Task: estimate the HSE06 result for EuYbH2I2 (No. 99).
Answer: calculated band gap 2.21 eV

Q: What does HSE06 give for RbTl3Pu2Se6 (C2/m)?
A: The calculated band gap is 0.00 eV.

Q: What does HSE06 give for RbKNaF4 (Cmc21)?
A: The calculated band gap is 2.16 eV.

Task: estimate the HSE06 result for Sr2LaCu3O7 (No. 47).
Answer: calculated band gap 0.00 eV

Q: What does HSE06 give for BaSiO3 (P-1)?
A: The calculated band gap is 5.94 eV.

Q: What does HSE06 give for Rb2LiDyCl6 (No. 14) (remark: 4f levels left out)?
A: The calculated band gap is 6.55 eV.

Q: What does r2SCAN+rVV10 give for RbNaAsS3 (No. 12)?
A: The calculated band gap is 1.88 eV.

Task: estimate the HSE06 result for Cs3VO3Se (No. 11).
Answer: calculated band gap 3.99 eV